Pd4Mg3Al [P4/mmm], P4/mmm order with 33% unlike pairs
functional: AM05
remark: doubtful: it includes the strain energy of another functional's geometry
energy relative to the ordered Im-3m structure: -8.018 meV per atom